Calculated properties

Crystal  System  Theory  Remark  Result
In-for-As substitution near the interface of HfO2 with In-terminated InAs(001)  8.2 Å into the InAs from interface 1, the upper cation-terminated (001) face of InAs against HfO2, site bonded to 4 In  HSE06  one site in one model; not converged with the cell's size; this method missed its lab check  Franck–Condon (vertical) charge transition level, +2 → +1, above the InAs valence band edge 0.34 eV; reorganisation energy released in charge state +1 after vertical charge transition from +2 0.34 eV; Franck–Condon (vertical) charge transition level, +1 → +2, above the InAs valence band edge -0.25 eV; reorganisation energy released in charge state +2 after vertical charge transition from +1 0.25 eV; mass-weighted structural difference between the equilibrium geometries in charge states +2 and +1 4.7 amu^½ Å
an In dangling bond (backed by two As and one O) near the interface of Al2O3 on In-terminated InAs(001)  0.5 Å into the InAs from interface 2, the lower cation-terminated (001) face of InAs against Al2O3  HSE06  one site in one model; one charge is only metastable; a charge may be bound only by the small cell; this method failed its lab check on Si and SiC; includes rebonding  Franck–Condon (vertical) charge transition level, -1 → 0, above the InAs valence band edge 0.92 eV; reorganisation energy released in charge state 0 after vertical charge transition from -1 0.39 eV; mass-weighted structural difference between the equilibrium geometries in charge states 0 and -1 6.1 amu^½ Å